| Crystal | Space group | Functional | Remark | Magnetic moment [Bohr magnetons per atom] |
|---|---|---|---|---|
| CaGeSe2 | R-3m, No. 166 | r2SCAN+rVV10 | - | 0.0 |
| Hf7TiSn8O32 | Fmmm, No. 69 | r2SCANh | - | 0.0 |
| Co2NiSi2 | Pmma, No. 51 | r2SCAN | the magnetic order is undecided | 0.1 |
| Ca24CrRu5O36 | P-3, No. 147 | r2SCAN | the magnetic order is undecided | 0.1 |
| Ag12Zn11AuIn12Se36 | Cm, No. 8 | r2SCAN+rVV10 | - | 0.0 |
| Cu2ZnSnTe2Se2 | C2, No. 5 | r2SCAN | - | 0.0 |
| Mg7MnSc16O32 | P-43m, No. 215 | r2SCAN0 | the magnetic order is undecided | 0.1 |
| Mg5TeSe4 | I-4, No. 82 | r2SCAN | - | 0.0 |
| CoNb4S8 | P63/mmc, No. 194 | r2SCAN | - | 0.0 |
| CaNi2Ge2 | I4/mmm | r2SCAN | - | 0.0 |
| MgFe48Sn15 | Fmm2 | r2SCAN | - | 2.0 |
| Li16Fe8AlB7O32 | C2 | HSE06 | - | 0.0 |